Simulation summary

PBEsol (partly with r2SCAN force constants) + T-matrix and Boltzmann transport predicts that Ge on Si's site in 4H-SiC [P63mc] (4H polytype, hexagonal (h) Si site, neutral, 1e20 defects/cm³) (remark: the same calculation in r2SCAN missed its lab check) has an average inverse phonon lifetime due to defects at 2 THz of 0.26 ns⁻¹, an average inverse phonon lifetime due to defects at 3 THz of 1.8 ns⁻¹, an average inverse phonon lifetime due to defects at 4 THz of 9.4 ns⁻¹, an average inverse phonon lifetime due to defects at 6 THz of 220 ns⁻¹, an average inverse phonon lifetime due to defects at 8 THz of 84 ns⁻¹ and an average inverse phonon lifetime due to defects at 12 THz of 52 ns⁻¹.